First-principles data

At the SOGGA11-X level, Sr₂HfPtO₆ (#12) (ε_biax = +3% in the (001) plane, all other strains zero) shows a computed E_gap of 5.57 eV.

According to LDA, Ga₂SbBi (#115) has a computed E_gap of 0.00 eV.